Simulation summary

LDA gives AlInN2 (R-3m) a formation energy from the elements of -0.69 eV atom⁻¹.

PBEsol gives monoclinic YLaSi₂O₇ (C2) a cell volume per atom of 13.6 Å^3/atom.

r2SCAN predicts that ScAlN2 (Cm) (+3% uniaxial strain along [001]) has a distance from scandium to the furthest atom in its first coordination sphere of 2.161 Å and an average transverse strain of -0.907 %.

HSE06@PBE predicts that orthorhombic ordered CsAuI₁.₅Cl₁.₅ (Fmm2) (+2.4% [001] uniaxial strain) (remark: doubtful: the k-points may have missed a band edge, or a crossing of bands) has a calculated band gap of 0.99 eV.

PBEsol gives tetragonal CdGeBi₂ (P4̄m2) (remark: doubtful) a mean magnitude of the group velocity on the Fermi surface of 5.974 10⁵ m/s.

PBE+D3(BJ) gives CdHgI4 (P-4m2) a formation energy from the elements of -0.70 eV atom⁻¹.

PBE gives tetragonal Fe₂OSeI₂ (P4mm) a density of states within about 0.2 eV of the Fermi energy of 0.912 states/eV per atom, a spin polarisation near the Fermi level of -35.04 % and a max. atomic spin moment ms of 2.316 Bohr magnetons.

PBEsol predicts that orthorhombic TiNbGe₂ (Cmmm) (under +2.4% shear between [010] and [001]) has a mean NN distance of 2.596 Å, a smallest first-neighbour distance of titanium of 2.577 Å and a distance from titanium to the furthest atom in its first coordination sphere of 2.577 Å.